Computed values

$\mathrm{Pt_{i}}$ in tetragonal AlInP$_2$ (No. 115) was studied in DD-RSH-CAM, where its shortest Pt–P bond length, q = +2 equals 2.16 Å, its shortest Pt–P bond length, q = +1 equals 2.24 Å and its shortest Pt–P bond length, q = 0 equals 2.35 Å.
Within HSE06, $\mathrm{Pt_{Ga}}$ in cubic Al$_3$GaP$_4$ (No. 215) (ordered alloy) is found to have a shortest Pt–P bond length, q = -2 of 2.35 Å and a distance of the Pt atom from the lattice site, charge -2 of 0.01 Å.